Computed values

HInO2 (Pmn2_1), F dopant on an O site (F_O) (4-fold site), 1 in 16 by PBE (remark: doubtful) -> mean shortest interatomic distance from the doping site 1.714 Å